Calculations on La4Cr2O4I9 in C2/m with r²SCAN+U yield an average altermagnetic spin splitting of 0.000 eV, a maximum altermagnetic splitting ΔE_max of 0.00 eV and a current spin polarization P (maximized over direction) of 0.0 %.